DFT results

Within r2SCAN on HSE06 geometries, a substitutional rhenium atom in carbon (space group Fd-3m, no. 227) (charge 0, spin 1/2, about D2d symmetry, nucleus: C with 3 C at 1.51 Å and 1 Re at 1.85 Å, 1.85 Å from the atom with the most spin, mean of 4 alike) (remark: in a test radical the isotropic part was over 25% off the all-electron value) is found to have a ¹³C Fermi contact term a of -14.4 MHz and an axial component b of the carbon-13 hyperfine tensor (A∥ = a + 2b) of 0.62 MHz.

A cobalt-on-scandium substitution in AlSc (space group Pm-3m, no. 221) was studied in PBEsol on r2SCAN geometries (remark: not checked against measurements; may not be converged with the cell's size), where its solution energy of Co relative to bulk Co and bulk Sc equals 0.87 eV.

A manganese interstitial defect in ordered In0.125Al0.875N (space group Cm, no. 8) (ordered alloy, Δμ_Mn = -1.12 eV relative to the elemental phase) was studied in r2SCAN with HSE06 band edges (remark: a lower state may be missing; an unsure finite-size correction; not checked against measurements), where its charge-state +4 formation energy (EF at the VB maximum) equals -0.45 eV and its charge-state +3 formation energy (EF at the VB maximum) equals -0.19 eV.

Within HSE06-D3(BJ)//r2SCAN+rVV10, the reaction Ge-O-H* + SiH3(NiPr2) → Ge-O-SiH3* + HNiPr2 (next cycle's ligand exchange; following O-H* + GeCl4 → O-GeCl3* + HCl and then O-GeCl3* + H2O → O-GeCl2(OH)* + HCl and then O-GeCl2(OH)* + H2O → O-GeCl(OH)2* + HCl and then O-GeCl(OH)2* + H2O → O-Ge(OH)3* + HCl; the grafted Ge is bonded to one O of the surface) on SiO2(101) (α-cristobalite, 4.9 single silanols/nm²) (periodic cell with a 1.63 nm² cross section) (remark: the saddle covers only a later part of the step) is found to have a calculated band gap of the thin slab at the transition state (surface states included) of 6.42 eV.